First-principles data

formula  space group  system  method  remark  result
orthorhombic Ca2Cu5Ge4Zn7  Fmm2, no. 42  -  DFT-LDA  -  electronic DOS in a window of about ±0.4 eV centered on the Fermi energy 0.288 states/eV per atom
CsPdO6I  P312  -  r²SCAN+D3(BJ)-ATM  -  me* 2.11 m_0
orthorhombic ordered W0.5Mo0.5S1.5Se0.5  Pmc2_1, no. 26  2D slab, 2L  PET-MAD-S 1.6+D3(BJ) (machine-learned potential)  -  cleavage energy Ecl 0.49 J/m2
orthorhombic KMgSiTe4Tl  I222, no. 23  Mg-site Ag (Ag(Mg)), substituted fraction x = 1/4  GGA-PBEsol  doubtful  net spin magnetisation per cell 0.483 μB; largest local spin magnetic moment μ_spin 0.047 μB
C15 TaV2  Fd-3m, no. 227  Ta-site Ca (Ca(Ta)), substituted fraction x = 1/8  GGA-PBEsol  -  substitutional energy 3.95 eV
tetragonal ordered InP0.4As0.2Sb0.4  I-4m2, no. 119  In-site Sn (Sn(In)) (next to 2 P and 2 Sb), substituted fraction x = 1/25  r²SCAN+rVV10  doubtful: the k-mesh, or the interpolation on it, may be too coarse  substitutional energy 0.89 eV
tetragonal Ba8Sb5Te  I-4, no. 82  neutral Te antisite on the Sb site (Te(Sb)) (site 1 of 2), supercell of 28 atoms  r²SCAN  doubtful: the average over energy may be far from the value at the Fermi level itself, and can even change the other way  electronic DOS in a window of about ±0.4 eV centered on the Fermi energy 0.608 states/eV per atom
tetragonal BiCu2LaO2Te2  P4mm, no. 99  Bi-site Sn (Sn(Bi)), substituted fraction x = 1/4  HSE  doubtful: it includes the strain energy of another functional's geometry  substitutional energy -0.05 eV
orthorhombic AlSn4  Ccce, no. 68  (001) slab, film thickness 6.6 Å  SevenNet-0 (machine-learned potential)  -  surface energy γ 0.23 J/m2
CsCl-type SbU  -  (110) slab, film thickness 13.0 Å  r²SCAN  -  net spin moment 1.55 Bohr magnetons per atom
ilmenite-type LiNbO3  R-3, no. 148  Nb-site Pb (Pb(Nb)), substituted fraction x = 1/8  r²SCAN  -  net spin magnetisation per cell 1 μB; largest local spin magnetic moment μ_spin 0.162 μB
SnGeO4  C2/m  -  GGA-PBEsol  -  E_f -1.64 eV atom⁻¹
NiCu4Al2  Cm  (010) surface, 3.6 Å film  HSEsol  doubtful: it includes the strain energy of another functional's geometry  surface energy γ 1.78 J/m2
Cu2Sb-type AlGeMn  -  Mn-site Cu (Cu(Mn)), substituted fraction x = 1/8  DFT-LDA  doubtful: it includes the strain energy of another functional's geometry  substitutional energy 0.75 eV
tetragonal AgCo2Ni  I4/mmm, no. 139  -  r²SCAN  -  E_f 0.32 eV atom⁻¹
AuNiSb  F-43m  -  DFT-LDA  -  electronic DOS in a window of about ±0.2 eV centered on the Fermi energy 0.547 states/eV per atom; ⟨vF⟩ 7.182 10⁵ m/s